crystal	space group	case	method	remark	result
glassy Al$_{20}$La$_{20}$O$_{60}$	-	Au$_{\mathrm{i}}$, mean over sites, Fermi level at the valence band's top, against fcc Au	r²SCAN	the same calculation in HSE06 failed its lab check; a learned potential made the glass	formation energy E^f[X^q] at q = +3 0.74 eV; formation energy E^f[X^q] at q = +2 1.06 eV; formation energy E^f[X^q] at q = +1 1.23 eV; formation energy E^f[X^q] at q = 0 3.82 eV; formation energy E^f[X^q] at q = -1 5.59 eV
Cu2MnSnTe2Se2	C2	-	r2SCAN+rVV10	-	root-mean-square displacement of selenium atoms along a at 298 K 0.111 Å; u$_{rms}$(Se) along b at 298 K 0.115 Å; rms vibrational amplitude of selenium in the c direction at 298 K 0.115 Å
ordered Hf$_{0.25}$Zr$_{0.75}$O$_2$	P1	Nb$_{\mathrm{Zr}}$, site 1a at 0.53 1.0 0.5	r2SCAN with HSE06 band edges	-	(0/+) thermodynamic transition level above the valence band edge 3.96 eV; donor ionization energy (0/+) 1.58 eV; (−/0) thermodynamic transition level below the conduction band edge 1.15 eV
ThAu$_2$Ge$_2$	I4/mmm	-	r²SCAN	-	magnitude of the Au quadrupole coupling constant 171 MHz; position of the highest-frequency peak in the gold NQR spectrum 85.5 MHz
Sn$_2$P$_2$Se$_6$	P2$_1$/c	-	MS2	-	ΔH$_f$ -0.2 eV per atom
TaNb$_2$Au	P4mm	Au-197 Moessbauer spectrometry	r²SCAN	-	Au Mössbauer ΔE$_Q$ -2.00 mm/s; EFG V$_{zz}$ (Au) -18.9 ×10²¹ V/m²; Au-site field-gradient asymmetry parameter 0.00
MnRh$_3$Al$_2$	P$\bar{3}$m1	-	r2SCAN with spin–orbit coupling	-	μ$_{orb}$ of Mn (spins ∥ c) 0.017 μ_B; orbital moment per Mn atom (M ∥ a) 0.018 μ_B
W$_3$NiIr$_4$	I4/mmm	-	r²SCAN	-	EFG V$_{zz}$ (Ir) -0.46 ×10²¹ V/m²; Ir-site field-gradient asymmetry parameter 0.41
MnCo$_3$Ge$_2$	P$\bar{3}$m1	-	r²SCAN	-	bulk modulus K 183 GPa
BaMnAgP	P4/nmm	-	r2SCAN with spin–orbit coupling	-	MAE/V 0.13 MJ/m³; magnetic anisotropy energy (MAE) 0.079 meV per magnetic atom
FeCo2Ni	I-4m2	-	r2SCAN with spin–orbit coupling	-	MAE/V 0.74 MJ/m³; magnetic anisotropy energy (MAE) 0.051 meV per magnetic atom; magnetic anisotropy field H$_K$ 1.0 T; κ (magnetic hardness) 0.52; BH_max limit 687 kJ/m³
PbSe(110) (Fm$\bar{3}$m) grown on InP(110) (F$\bar{4}$3m)	-	-	r2SCAN+rVV10 with HSE06 band edges	this method missed its lab check	electron barrier from the substrate into the film -0.82 eV
glassy O$_{75}$W$_{25}$	-	Cr$_{\mathrm{W}}$	HSE	this method failed its lab check; a learned potential made the glass	std. dev. of the -2/-3 charge transition level (above VBM, over sites) 0.88 eV
HfTiFe	Imma	-	r2SCAN with spin–orbit coupling	-	Hf orbital magnetic moment (spin quantization axis along b) -0.016 μ_B; Ti orbital magnetic moment (spin quantization axis along b) -0.049 μ_B; μ$_{orb}$ of Hf (spins ∥ c) -0.031 μ_B; μ$_{orb}$ of Ti (spins ∥ c) -0.036 μ_B; μ$_{orb}$ of Fe (spins ∥ c) 0.050 μ_B
Sb2Se3	C2/m	Se vacancy, site 4i at 0.12 0 0.96	DD-RSH-CAM	further charges may be stable	(0/2+) thermodynamic transition level above the valence band edge 0.54 eV; (0/2+) thermodynamic transition level below the conduction band edge 0.19 eV
AgCuInGaTe$_4$	I$\bar{4}$	-	GW (G0W0 from r2SCAN)	-	calculated band-gap energy 1.1 eV
Sc$_2$CoAu	P4/mmm	Au-197 Moessbauer spectrometry	r²SCAN	-	Au Mössbauer ΔE$_Q$ -2.27 mm/s; EFG V$_{zz}$ (Au) -21.4 ×10²¹ V/m²; Au-site field-gradient asymmetry parameter 0.00
AgZn2AlTe4	I-42m	Mn on Zn's site, in the growth that favours it most	r2SCAN+rVV10 with HSE06 band edges	-	ΔH$_f$ (E$_F$ = E$_{VBM}$ + E$_g$/2) 0.06 eV
K$_4$Ti$_4$OBr$_{12}$	C2/m	-	r2SCAN+U+rVV10 shifted to the HSE06 gap	-	n at 589 nm 2.16; 589 nm absorption coefficient due to k-conserving transitions 30 per μm
V2RhAu	P4/mmm	-	r²SCAN	-	EFG V$_{zz}$ (Au) 0.55 ×10²¹ V/m²; Au-site field-gradient asymmetry parameter 0.00; magnitude of the Au quadrupole coupling constant 7.31 MHz; position of the highest-frequency peak in the gold NQR spectrum 3.66 MHz
HgCdGeO$_4$	Cmcm	-	r²SCAN	-	EFG V$_{zz}$ (Hg) -45.1 ×10²¹ V/m²; Hg-site field-gradient asymmetry parameter 0.49; magnitude of the Hg quadrupole coupling constant 422 MHz; position of the highest-frequency peak in the mercury NQR spectrum 219 MHz
C$_{12}$H$_{10}$Cl$_2$HgN$_2$	P$\bar{1}$	-	r2SCAN+rVV10	-	EFG V$_{zz}$ (Hg) -19.2 ×10²¹ V/m²; Hg-site field-gradient asymmetry parameter 0.15; magnitude of the Hg quadrupole coupling constant 180 MHz; position of the highest-frequency peak in the mercury NQR spectrum 90.1 MHz
BaZn$_2$(PO$_4$)$_2$	P2$_1$/c	La$_{\mathrm{Ba}}$, in the growth that favours it most	r2SCAN with HSE06 band edges	further charges may be stable	ΔH$_f$ (E$_F$ = E$_{VBM}$ + E$_g$/2) 0.22 eV
SrFeP	P4/nmm	-	r2SCAN with spin–orbit coupling	-	orbital magnetic moment of iron with spins along [1 $\bar{1}$ 0] 0.062 μ_B; μ$_{orb}$ of Fe (spins ∥ c) 0.050 μ_B